Within DFT-PBEsol, the (110) Rh2IrTi3 surface (P4/mmm) (d_slab = 8.2 Å) is found to have a DOS within ~0.2 eV of EF of 0.796 states/eV per atom.
AlGa3InSb5 (Cm) was studied in DFT-HSE06, where its ΔEf equals -0.24 eV per atom.
As_Mg (6-fold site) in TiMg2O4 (P4_122) (1-in-8 replacement) was studied in r2SCAN+D3(BJ), where its net spin magnetic moment per cell equals 1 μ_B and its max. atomic spin moment ms equals 0.624 μ_B.
Within DFT-HSE06, the (110) Al2CuPd surface (Fm-3m) (d_slab = 10.6 Å) is found to have a computed bandgap of 0.00 eV.
Within DFT-PBEsol, Ni4Pt4CoFe (P4mm) is found to have a bulk modulus K of 246 GPa.
the (110) AuMgSr2 surface (P4/mmm) (d_slab = 16.1 Å) was studied in DFT-r2SCAN, where its average nearest-neighbour interatomic distance equals 3.287 Å, its film thickness (nucleus to nucleus) equals 13.78 Å and its shortest interatomic distance equals 3.123 Å.
Within DFT-r2SCAN, Si substituting for Al (site 1 of 3) in Sr2MgAu3Al4 (C222) (1 in 12) is found to have a substitution energy of 0.48 eV.
A neutral Pt-on-Ag antisite (site 1 of 2) in Pt3Ag4 (R3) (28-atom cell) was studied in DFT-r2SCAN, where its DOS within ~0.4 eV of EF equals 0.630 states/eV per atom.
Pb_Sn in SnAu6Pd (P-6m2) (1-in-6 replacement) was studied in DFT-r2SCAN, where its DOS within ~0.4 eV of EF equals 0.310 states/eV per atom.
Within MACE-MPA-0 (machine-learned potential), Se_i^0 in Sn3Ge3Se2Te4 (P1) (24-atom cell, μi = μi(pure element)) (remark: doubtful: it includes the strain energy of another functional's geometry) is found to have an energy of formation of 1.44 eV.
Within DFT (LDA), the (110) CuTiHf surface (P4/nmm) (d_slab = 6.5 Å) is found to have a DOS within ~0.2 eV of EF of 1.431 states/eV per atom.
Lu_Sc in Ga5RuSc (P4/mmm) (1-in-4 replacement) was studied in r2SCAN+SOC, where its substitution energy equals -0.01 eV.
Li_i^0 in OsFrF6 (R-3) (periodic cell with 24 atoms) was studied in DFT-r2SCAN, where its net spin magnetic moment per cell equals 8 μ_B and its max. atomic spin moment ms equals 2.143 μ_B.
Within DFT-r2SCAN, the (001) AlTa2 surface (I4_1/amd) (d_slab = 19.4 Å) is found to have a DOS within ~0.2 eV of EF of 0.504 states/eV per atom.
Within r2SCAN+rVV10, Te_S (next to 1 Cu and 3 Ti) in CrTi3Cu2S8 (R-3m) (1-in-16 replacement) (remark: not the ground state) is found to have a DOS within ~0.4 eV of EF of 0.388 states/eV per atom and a max. atomic spin moment ms of 2.849 μ_B.
Within DFT-PBEsol, Ta substituting for Sc in BaSc2S3 (P-3m1) (1 in 8) is found to have a DOS within ~0.4 eV of EF of 0.411 states/eV per atom.
Zr_Ca in Sc2YCaSe4 (P2/m) (1-in-4 replacement) was studied in DFT-PBEsol, where its DOS within ~0.4 eV of EF equals 0.509 states/eV per atom.
the (001) BiScO3 surface (P2_1/c) (d_slab = 15.0 Å) was studied in DFT-PBEsol, where its E_vac − E_VBM equals 5.45 eV.
AgBC4N4 (P-43m) was studied in DD-RSH-CAM, where its computed largest energy gap near the Fermi level equals 9.172 eV and its computed occupied-unoccupied gap equals 9.172 eV.
V_Se^0 (site 2 of 2) in ordered ScSe0.75S0.25 (Cmmm) (periodic cell with 32 atoms) was studied in DFT (LDA), where its DOS within ~0.4 eV of EF equals 0.590 states/eV per atom.
Within DFT-PBEsol, BaCu4P2 (C2/m) is found to have an elastic Debye temperature θD of 307.1 K.
Within PBEsol+SOC, Al3MnY3Si2 (P-62m) (remark: not the ground state) is found to have a net magnetization of 0.20 Bohr magnetons per atom.
Within DFT (LDA), In_Fe in ZrFeBr6 (C2/m) (1-in-4 replacement) (remark: doubtful: the moment doesn't fit the electron count, so bands are partly filled on this k-mesh) is found to have a net spin magnetic moment per cell of 3.4 μ_B and a max. atomic spin moment ms of 3.405 μ_B.
the (100) Rh3RuHf4 surface (I4/mmm) (d_slab = 4.5 Å) was studied in DFT-PBEsol, where its computed bandgap equals 0.00 eV.
Within DFT-HSE06, the (11-20) surface of Nb2CuCS2 (P3m1) (8.3 Å film) is found to have a DOS within ~0.2 eV of EF of 0.231 states/eV per atom.
Within DFT-PBEsol, AlAu6MgBa2 (R-3m) is found to have a computed bandgap of 0.00 eV.
A neutral Ag-on-Ga antisite (5-fold site) in Sr2AgZn4Ga3 (P-4m2) (30-atom cell, from the pure elements) was studied in DFT-HSE06 (remark: doubtful: it includes the strain energy of another functional's geometry), where its energy of formation equals 0.37 eV.
Sn substituting for In (site 1 of 2) in In3Te4 (R-3m) (1 in 12) was studied in DFT (LDA) (remark: doubtful: it includes the strain energy of another functional's geometry), where its substitution energy equals 0.11 eV.
Within DFT-HSE06, the (010) BiMoO4 surface (Pnc2) (d_slab = 8.1 Å) is found to have a net magnetization of 0.17 Bohr magnetons per atom.
Within DFT-r2SCAN, the (111) SnFe3 surface (Pm-3m) (d_slab = 4.3 Å) is found to have a specific surface energy of 1.27 J m-2.
Within DFT-r2SCAN, the (010) MnAgO4 surface (P2_1/c) (d_slab = 4.2 Å) is found to have an E_vac − E_VBM of 6.93 eV.
Within DFT-PBEsol, Lu_Sr (site 2 of 2) in Sr2GeS4 (P2_1/m) (1-in-8 replacement) is found to have a net spin magnetic moment per cell of 1 μ_B and a max. atomic spin moment ms of 0.163 μ_B.